{"compound": "Zr6CON2", "space_group": "R3", "method": "r2SCAN", "cell volume per atom [Å³ per atom]": 15}
{"compound": "Fr2RbCoF6", "space_group": "Immm", "method": "HSE06", "calculated E_g (direct) [eV]": 4.09, "calculated energy gap including spin-orbit interaction [eV]": 4.02}
{"compound": "Ba3Ge2Sb2", "space_group": "#71", "system": "121Sb Mössbauer spectroscopy", "method": "r2SCAN+rVV10", "Sb Mössbauer isomer shift with respect to InSb [mm/s]": -0.01, "e²qQ for Sb [mm/s]": -9.69, "zz component of the Sb electric-field-gradient tensor in its principal axis system [×10²¹ V/m²]": 22.1, "Sb quadrupolar asymmetry parameter η_Q": 0.62}
{"compound": "LiAg2YBr6", "space_group": "#148", "method": "r2SCAN+rVV10", "E_above_hull [meV/atom]": 18, "atomisation energy per atom [eV/atom]": 3.47, "D_calc [g/cm³]": 4.89}
{"compound": "Y6P5F", "space_group": "#12", "method": "r2SCAN", "reflectance at 450 nm [%]": 32, "reflectance at 550 nm [%]": 31, "reflectance at 633 nm [%]": 24, "reflectance at 650 nm [%]": 22}
{"compound": "Ti2TaCo", "space_group": "#123", "method": "r2SCAN", "spectral extent of optical hyperbolicity [eV]": 0.00, "⟨ε_2^inter⟩ (800–2500 nm)": 45}
{"compound": "Ca3Pd2As4", "space_group": "#12", "method": "r2SCAN", "d_NN(Pd–As) [angstrom]": 2.55, "d_NN(Ca–As) [angstrom]": 2.90}
{"compound": "Au4Sn3Bi", "space_group": "#65", "method": "r2SCAN", "enthalpy of formation [eV/atom]": -0.1}
{"compound": "Cr5Se8", "space_group": "#12", "method": "r2SCAN", "ω_p [eV]": 1.15, "√⟨v_F²⟩ [×10⁵ m/s]": 2.51, "ρλ [×10⁻¹⁶ Ω m²]": 98.4, "minimum unscreened plasma frequency [eV]": 0.73, "Drude plasma energy (maximum over directions) [eV]": 1.63, "product of bulk resistivity and mean free path (ρ_0λ) along the optimal axis [×10⁻¹⁶ Ω m²]": 48.5}
{"compound": "Sc2Ni6C", "space_group": "#123", "method": "r2SCAN", "remark": "metallic, and in good metals electrons carry most of the heat", "Pugh's ratio B/G": 3.43, "longitudinal elastic wave velocity (v_l) [km s⁻¹]": 5.84, "transverse wave speed c_T [km s⁻¹]": 2.68, "mean sound velocity v_m [km s⁻¹]": 3.02, "Θ_D [K]": 395, "κ_ph,min [W/(m K)]": 1.2}
{"compound": "Sr2Ag4InGe3", "space_group": "P-4m2", "method": "r2SCAN", "modulus of rigidity [GPa]": 25.2, "Young's modulus of elasticity [GPa]": 66.9, "Poisson's ratio": 0.33, "D_calc [g/cm³]": 6.93, "inverse volume compressibility [GPa]": 63.9, "universal elastic anisotropy index": 0.28}
{"compound": "K4NaMn3Br12", "space_group": "Im-3m", "method": "r2SCAN+U+rVV10", "volume magnetization μ_0M [T]": 0.27, "Fermi-level spin polarization [%]": 100}
{"compound": "LiAgMnI4", "space_group": "#82", "method": "r2SCAN+U+rVV10", "net magnetization [Bohr magnetons per atom]": 0.7}
{"compound": "Cr2Ti3V(PO4)6", "space_group": "#1", "method": "r2SCAN+U", "conduction-band effective mass [m_0]": 38.00}
{"compound": "Ba3Pt", "space_group": "#65", "method": "r2SCAN+rVV10", "remark": "elastically unstable", "second-order elastic constant C11 [GPa]": 34.9, "second-order elastic constant C12 [GPa]": 8.8, "second-order elastic constant C13 [GPa]": 4.4, "second-order elastic constant C22 [GPa]": 17.5, "second-order elastic constant C23 [GPa]": 5.3, "second-order elastic constant C33 [GPa]": 30.3}
{"compound": "KTlSnTe2", "space_group": "#12", "method": "r2SCAN+rVV10", "zz component of the K electric-field-gradient tensor in its principal axis system [×10²¹ V/m²]": 0.83, "K quadrupolar asymmetry parameter η_Q": 0.90, "unsigned quadrupole coupling constant (QCC) of K [MHz]": 1.21, "K NQR frequency ν_NQR (highest line) [MHz]": 0.681, "zz component of the Tl electric-field-gradient tensor in its principal axis system [×10²¹ V/m²]": -18.3, "Tl quadrupolar asymmetry parameter η_Q": 0.32}
{"compound": "Co2Ge3", "space_group": "#15", "method": "r2SCAN", "net magnetization [Bohr magnetons per atom]": 0.0}
{"compound": "Ti4W2C3S3", "space_group": "#15", "method": "r2SCAN", "3d-projected electron count per Ti site in the occupied bands": 2.9, "band center ε_3d − E_F of occupied Ti states [eV]": -3.48, "5d-projected electron count per W site in the occupied bands": 4.8, "band center ε_5d − E_F of occupied W states [eV]": -4.40, "2p-projected electron count per C site in the occupied bands": 3.4, "band center ε_2p − E_F of occupied C states [eV]": -4.80}
{"compound": "MgAg12Al3", "space_group": "#123", "method": "r2SCAN", "imaginary dielectric function ε_2 (interband only) at 3 eV": 8.0, "imaginary dielectric function ε_2 (interband only) at 5 eV": 3.9}
{"compound": "C9H5O5Re", "space_group": "#2", "method": "r2SCAN+rVV10", "E_above_hull [meV/atom]": 240, "atomisation energy per atom [eV/atom]": 5.63, "D_calc [g/cm³]": 2.73, "formation energy E_f calculated with spin–orbit coupling (SOC) [eV/atom]": -0.460}
{"compound": "Y5Ir2Au", "space_group": "I4/mcm", "method": "r2SCAN", "worst-axis ρ_0λ [×10⁻¹⁶ Ω m²]": 37.6}
{"compound": "ZnGa2Sn2", "space_group": "#127", "method": "r2SCAN", "remark": "metallic, and in good metals electrons carry most of the heat", "Pugh's ratio B/G": 4.07, "longitudinal elastic wave velocity (v_l) [km s⁻¹]": 3.33, "transverse wave speed c_T [km s⁻¹]": 1.43, "mean sound velocity v_m [km s⁻¹]": 1.62, "Θ_D [K]": 170, "κ_ph,min [W/(m K)]": 0.43}
{"compound": "CaMg3Rh", "space_group": "#11", "method": "r2SCAN", "remark": "elastically unstable", "second-order elastic constant C44 [GPa]": 2.5, "second-order elastic constant C55 [GPa]": 18.4, "second-order elastic constant C66 [GPa]": 18.6, "second-order elastic constant C15 [GPa]": 6.4, "second-order elastic constant C25 [GPa]": 1.5, "second-order elastic constant C35 [GPa]": -6.8}
{"compound": "Na2CdCl4", "space_group": "#55", "method": "r2SCAN", "electron effective mass m_e* along the c direction [m_0]": 0.40, "electron effective mass m_e* along the b direction [m_0]": 0.46, "conduction-band effective mass along a [m_0]": 0.50}